the aqueous cleavage of the Si-O bond of Si(OH)2-O in the ring Si(OH)2O(SiH2O)3 (a cluster model of SiO2) by H3PO4 with H3O⁺, 3 further explicit waters, etchant at 1 mol/L, its parts already together, associative path
functional: r2SCAN-D4/SMD//B3LYP-D4
remark: this method missed its lab check; the change with temperature is unreliable
per-bond log10 TST rate (rate in s⁻¹) for 1 M preassociated etchant at T = 80 °C: 1.0
per-bond log10 TST rate (rate in s⁻¹) for 1 M preassociated etchant at T = 160 °C: 1.0

oxidation of edge-site Si(OH)-H at its Si-H bond on a Si₁₀ cage cluster capped with H (a model of the silicon (100) surface) by H₂O₂ in the presence of NH₃ in water, 3 additional explicit water molecules, 1 M preassociated etchant, stepwise oxidation
functional: LC-ωPBE-D3(BJ)/SMD//B3LYP-D4
remark: this method missed its lab check; the change with temperature is unreliable
per-bond log10 TST rate (rate in s⁻¹) for 1 M preassociated etchant at T = 80 °C: -4.5

Ge–O bond cleavage in Ge(OH)₃-OSiH₃ (a cluster model of SiGe oxide) by aqueous HF₂⁻, 4 extra explicit H2O, [etchant] = 1 M, associative pathway
functional: PBE0-D3(BJ)/SMD//B3LYP-D4
remark: this method missed its lab check; the change with temperature is unreliable
log₁₀(k_TST/s⁻¹) per bond (80 °C, [etchant] = 1 M): 5.0

In–P bond scission in aqueous In(OH)₂(H₂O)-PH₂, a molecular model of InP, by H2O with the aid of NH₃, 3 additional explicit water molecules, 1 M etchant, hydrolysis
functional: LC-ωPBE-D3(BJ)/SMD//B3LYP-D4
remark: this method missed its lab check; the change with temperature is unreliable; the metal has fewer neighbors than in many solids, so may react far more easily than its film; the metal may hold too few waters; ωB97M-V's barriers on metals are below measured ones
log₁₀(k_TST/s⁻¹) per bond (80 °C, [etchant] = 1 M): 0.3

aqueous cleavage of the Ge-Si bond of Ge(OH)2-Si on an edge of a ten-atom cage cut from silicon and capped with H, as on a (100) face, with Si elsewhere (a cluster model of SiGe) by HF, 3 extra explicit H2O, [etchant] = 1 M, associative pathway
functional: LC-ωPBE-D3(BJ)/SMD//B3LYP-D4
remark: this method missed its lab check; the change with temperature is unreliable; ωB97M-V's barriers for Ge and SiGe are far above those from measured etch rates
log₁₀(k_TST/s⁻¹) per bond (80 °C, [etchant] = 1 M): -10.9

the aqueous cleavage of the Si-N bond of SiH3-NHSiH3 (a cluster model of hydrogen-rich nitride or polysilazane) by F⁻, 3 further explicit waters, etchant at 1 mol/L, associative path
functional: ωB97M-V/C-PCM//B3LYP-D4
remark: this method missed its lab check; the change with temperature is unreliable; rough, as its top isn't a saddle; ωB97M-V's Si-N barriers are far below those from measured etch rates
log₁₀(k_TST/s⁻¹) per bond (80 °C, [etchant] = 1 M): -0.4

HF₂⁻-induced splitting of InF₂(H₂O)-OIn(OH)₂(H₂O) (In₂O₃ model cluster) at its In–O bond under aqueous conditions, 1 M etchant, 3 more waters treated explicitly, bond from the metal to the incoming group forms first
functional: ωB97M-V/C-PCM//B3LYP-D4
remark: this method missed its lab check; the change with temperature is unreliable; the metal has fewer neighbors than in many solids, so may react far more easily than its film; the metal may hold too few waters; ωB97M-V's barriers on metals are below measured ones; forms with a further bridge, which can be much lower, were left out
log₁₀(k_TST/s⁻¹) per bond (80 °C, [etchant] = 1 M): 5.2

aqueous cleavage of the Si-N bond of Si(OSi(OH)3)(OH)2-NHSiH3 (a cluster model of nitride with silica on it) by OH⁻ with N(CH3)4⁺, 1 M pre-complexed etchant, +3 explicit H2O, associative route
functional: ωB97M-V/C-PCM//B3LYP-D4
remark: this method missed its lab check; the change with temperature is unreliable; ωB97M-V's Si-N barriers are far below those from measured etch rates
per-bond log10 TST rate (rate in s⁻¹) for 1 M preassociated etchant at T = 80 °C: 4.6

Ge-O bond breaking by H₃PO₄(aq) in SiGe modeled as a Ge(SiH₃)₃-OH cluster, microsolvated by 3 additional H2O, c(etchant) = 1 mol/L, direct path without an adduct
functional: ωB97M-V/C-PCM//B3LYP-D4
remark: this method missed its lab check; the change with temperature is unreliable
log₁₀(k_TST/s⁻¹) per bond (80 °C, [etchant] = 1 M): 2.5
log₁₀(k_TST/s⁻¹) per bond (160 °C, [etchant] = 1 M): 2.4

the aqueous cleavage of the Si-H bond of Si(OH)-H on an edge of a ten-atom cage cut from silicon and capped with H, as on a (100) face (a cluster model of silicon) by acid hydrolysis with H3O⁺, 3 further explicit waters, etchant at 1 mol/L, direct path with no adduct
functional: r2SCAN-D4/SMD//B3LYP-D4
remark: this method missed its lab check; the change with temperature is unreliable; probably too high, as the hydronium must stay beside the bond
log₁₀(k_TST/s⁻¹) per bond (80 °C, [etchant] = 1 M): -4.5
log₁₀(k_TST/s⁻¹) per bond (160 °C, [etchant] = 1 M): -3.0

the aqueous cleavage of the Si-O bond of Si(OSi(OH)3)F2-OSi(OH)3 (a cluster model of SiO2) by acid hydrolysis with H3O⁺, 3 further explicit waters, etchant at 1 mol/L, associative path
functional: ωB97M-V/C-PCM//B3LYP-D4
remark: this method missed its lab check; the change with temperature is unreliable; probably too high, as the hydronium must stay beside the bond
log₁₀(k_TST/s⁻¹) per bond (80 °C, [etchant] = 1 M): -1.3
log₁₀(k_TST/s⁻¹) per bond (160 °C, [etchant] = 1 M): -0.6

aqueous cleavage of the Hf-N bond of Hf(NH2)3-NHHf(NH2)3 (a cluster model of a nitrogen-rich nitride of Hf) by HF2⁻, 1 M etchant, 3 more waters treated explicitly, bond from the metal to the incoming group forms first
functional: ωB97M-V/C-PCM//B3LYP-D4
remark: this method missed its lab check; the change with temperature is unreliable; the metal has fewer neighbors than in many solids, so may react far more easily than its film; the metal may hold too few waters; ωB97M-V's barriers on metals are below measured ones; forms with a further bridge, which can be much lower, were left out
log₁₀(k_TST/s⁻¹) per bond (80 °C, [etchant] = 1 M): 5.1